DFT results

Compound & Case & Theory & Remark & CBM depth below vacuum [eV] \\
\hline
TiSn$_3$Se$_8$ & atomically thin sheet, -0.75% uniaxial strain in its plane, at right angles to a shortest lattice vector & HSE06 hybrid DFT & - & 5.66 \\
PbFI & atomically thin sheet, +2% uniaxial strain in its plane, at right angles to a shortest lattice vector, other dimensions held & rMS-RPBEl & - & 3.92 \\
Sb$_2$SeS$_2$ & atomically thin sheet & DFT (PBEsol) & - & 4.37 \\
HfSn$_2$S$_6$ & atomically thin sheet, +2.4% biaxial strain in its plane & DFT (PBEsol) & - & 5.76 \\
SnInScTe$_4$ & atomically thin sheet & HSEsol & doubtful & 4.78 \\
TiSn$_2$Se$_6$ & atomically thin sheet, +2% biaxial strain in its plane & r2SCAN meta-GGA & - & 5.81 \\
InSiTe$_3$ & atomically thin sheet, +3% biaxial strain in its plane & TASK & - & 4.26 \\
InF & sheet & rVV10 & - & 3.14 \\